First-principles data

When As3 Sb1 Ta5 in Cm is calculated with GGA-PBEsol, the minimum distance from As to its nearest neighbors is 2.602 Å and the longest As–X distance (X = first-shell neighbor) is 2.910 Å. When Al4 As5 Ga1 in Cm is calculated with r²SCAN, the minimum distance from As to its nearest neighbors is 2.455 Å and the longest As–X distance (X = first-shell neighbor) is 2.461 Å. We ran PBE+D3(BJ) on As1 Bi1 F2 N2 in C2/c and found that its minimum distance from As to its nearest neighbors is 1.731 Å and its longest As–X distance (X = first-shell neighbor) is 1.801 Å. We ran GGA-PBEsol on InGaAs2 in Cm and found that its minimum distance from As to its nearest neighbors is 2.448 Å and its longest As–X distance (X = first-shell neighbor) is 2.637 Å. We ran GGA-PBE on As1 Nb1 P1 Ta1 in Cm and found that its minimum distance from As to its nearest neighbors is 2.608 Å and its longest As–X distance (X = first-shell neighbor) is 2.629 Å. When As2 Ba1 Pd1 Zn1 in C2/m is calculated with GGA-PBE, the minimum distance from As to its nearest neighbors is 2.550 Å and the longest As–X distance (X = first-shell neighbor) is 2.631 Å. When As1 Nb3 P2 in C2 ((100)-plane biaxial strain: +2.4%, cell clamped out of plane) is calculated with r²SCAN (remark: doubtful: the k-mesh, or the interpolation on it, may be too coarse), the minimum distance from As to its nearest neighbors is 2.607 Å. We ran GGA-PBE on Ca2Mg4AsBi3 in Cm and found that its minimum distance from As to its nearest neighbors is 2.716 Å and its longest As–X distance (X = first-shell neighbor) is 2.783 Å.